Simulation summary

Formula; Space group; Method; Remark; Maximum zone-center phonon frequency (no LO-TO splitting) [1/cm]
tetragonal CuHfN₂; I4₁/amd; PBEsol; without LO-TO splitting; 641
hexagonal Ti₂CP; P6₃/mmc; PBEsol; without LO-TO splitting; 590